DFT results

Formula & Space group & Functional & Formation energy [eV/atom] \\
\hline
yttrium gallium nitride (Y$_4$Ga$_2$N) & I4/mmm & PET-MAD-S 1.6 (machine-learned potential) & -1.00 \\